Calculated properties

transition state 1 in the aqueous-phase In–P scission of the InP model cluster In(OH)2(H2O)-PH2 by HBr, 3 further explicit waters, etchant at 1 mol/L, its parts already together, a path on which the metal first binds the new group; at this point: In-Br forms by ωB97M-V/SMD//B3LYP-D4 -> Wiberg bond index of the In–P bond to the leaving group 0.96, intrinsic atomic orbital partial charge on the central indium atom 1.28 e, net atomic charge of the leaving P from IAO population analysis -0.21 e, In-Br Wiberg bond order (forming bond) 0.26
initial intermediate in aqueous-phase In–P bond breaking by HBr in the InCl2(H2O)–PH2 cluster model of InP, 3 further explicit waters, etchant at 1 mol/L, its parts already together, a path on which the metal first binds the new group; at this point: with the bond whole and a new group other than water on the metal by ωB97M-V/SMD//B3LYP-D4 -> Wiberg bond index of the In–P bond to the leaving group 0.87, intrinsic atomic orbital partial charge on the central indium atom 0.91 e, net atomic charge of the leaving P from IAO population analysis -0.24 e, In–Br Wiberg index for the newly created bond 0.73